{"formula": "monoclinic RbBiCuCl6", "sg": "C2, no. 5", "xc": "r2SCAN+rVV10", "electron effective mass [m₀]": 7.20}